crystal & space group & system & functional & remark & result \\
\hline
ordered Zr0.25Ti0.75CoSb & P-43m, No. 215 & - & DFT (r2SCAN) & - & volume 17.2 Å³/atom \\
Hf2ZrGeSi2N8 & C2, No. 5 & - & DFT-PBE & doubtful: the cell and its end members may not have kept one structure & energy of mixing from HfGeSiN4 and HfZrSiN4 in the I212121 structure 26.97 meV/atom \\
SiCO4 & C222_1, No. 20 & substitutional B impurity at the C site (B_C), substituted fraction x = 1/4 & DFT-PBE & doubtful: it includes the strain energy of another functional's geometry & substitution energy -1.98 eV \\
β-cesium trichlorochromate(II) & - & (100) face, 6.2 Å thick film & DFT (r2SCAN) & not the ground state & largest spin moment on one atom 3.750 μB \\